Calculated properties

According to r²SCAN, hexagonal ErZnAl (space group P63/mmc, No. 194) has a CIELAB lightness L* of 72, a CIELAB a* (+ red, − green) of 8, a b* of 10 and a chroma C* of 12.
According to r²SCAN, tetragonal Mn2N (space group P42/mnm, No. 136) has a CIELAB lightness L* of 74, a CIELAB a* (+ red, − green) of 1, a b* of 4 and a chroma C* of 5.
At the r²SCAN level, tetragonal BaMgAlSn2 (space group I-4m2, No. 119) shows a CIELAB lightness L* of 79, a CIELAB a* (+ red, − green) of -1, a b* of -2 and a chroma C* of 3.
According to r²SCAN, ZrTi2In4 (space group I4/mmm) has a CIELAB lightness L* of 75, a CIELAB a* (+ red, − green) of -1, a b* of 8 and a chroma C* of 8.
At the r²SCAN level, tetragonal Cu5Au4 (space group I4/mmm, No. 139) shows a CIELAB lightness L* of 84, a CIELAB a* (+ red, − green) of 1, a b* of 12 and a chroma C* of 12.
At the r2SCAN+rVV10 level, TlLa5Te4 (space group I4/m) shows a CIELAB lightness L* of 63, a CIELAB a* (+ red, − green) of 4, a b* of 17 and a chroma C* of 17.
At the r²SCAN level, tetragonal CaCu9Sn2 (space group P4/mbm, No. 127) shows a CIELAB lightness L* of 85, a CIELAB a* (+ red, − green) of -2, a b* of 4 and a chroma C* of 4.
At the r²SCAN level, LaIrIn4 (space group Cmcm) shows a CIELAB lightness L* of 79, a CIELAB a* (+ red, − green) of 1, a b* of 2 and a chroma C* of 2.
According to r²SCAN, CsCl-type ErAu has a CIELAB lightness L* of 72, a CIELAB a* (+ red, − green) of 12, a b* of 13 and a chroma C* of 18.
According to r²SCAN, Ag6AuSb (space group P4/mmm) has a CIELAB lightness L* of 88, a CIELAB a* (+ red, − green) of -1, a b* of 13 and a chroma C* of 13.
At the r²SCAN level, orthorhombic La3Ni2Cu2Ge2Si2 (space group Immm, No. 71) shows a CIELAB lightness L* of 72, a CIELAB a* (+ red, − green) of 1, a b* of 1 and a chroma C* of 1.
According to r²SCAN, LaYRh4 (space group F-43m) has a CIELAB lightness L* of 82, a CIELAB a* (+ red, − green) of 7, a b* of 5 and a chroma C* of 8.